Calculated properties

Within r2SCAN meta-GGA, ScHfSi₂ [No. 38] is found to have a minimum plasma energy ħω_p over all directions of 2.73 eV, a maximum plasma frequency over all directions of 4.59 eV, an a-axis plasma frequency of 4.59 eV, a b-axis plasma energy ħω_p of 2.73 eV, a plasma frequency for light polarized along c of 2.94 eV and a √⟨v_F²⟩ of 4.74 10⁵ m/s.
TiAsTe [No. 71] was studied in r²SCAN+rVV10, where its minimum plasma energy ħω_p over all directions equals 1.22 eV, its maximum plasma frequency over all directions equals 1.90 eV, its a-axis plasma frequency equals 1.90 eV, its b-axis plasma energy ħω_p equals 1.22 eV, its plasma frequency for light polarized along c equals 1.52 eV and its √⟨v_F²⟩ equals 4.27 10⁵ m/s.
Within r2SCAN meta-GGA, Ta₃C₂ [No. 166] is found to have a minimum plasma energy ħω_p over all directions of 4.50 eV, a maximum plasma frequency over all directions of 6.56 eV, an a-axis plasma frequency of 4.50 eV, a b-axis plasma energy ħω_p of 4.50 eV, a plasma frequency for light polarized along c of 6.56 eV and a √⟨v_F²⟩ of 7.42 10⁵ m/s.
Ca₅Hg₃ [No. 140] was studied in r2SCAN meta-GGA, where its minimum plasma energy ħω_p over all directions equals 2.70 eV, its maximum plasma frequency over all directions equals 3.09 eV, its a-axis plasma frequency equals 2.70 eV, its b-axis plasma energy ħω_p equals 2.70 eV, its plasma frequency for light polarized along c equals 3.09 eV and its √⟨v_F²⟩ equals 3.50 10⁵ m/s.